As measured, bulk Pt (Fm-3m) has a band gap of 0 eV (a metal, no gap). A (10-10)-oriented surface of platinum [P6_3/mmc, no. 194] (slab thickness = 9.5 Å) was studied in TM, where its calculated electronic band gap equals 0.0 eV. Ba2AgO2F [R-3m] was studied in DFT (r2SCAN), where its calculated electronic band gap equals 3.1 eV. Within HISS, AsGa2In3Sb4 [Imm2, no. 44] is found to have a calculated electronic band gap of 0.5 eV. RuTaV2 [F-43m, no. 216] was studied in TM, where its calculated electronic band gap equals 0.0 eV.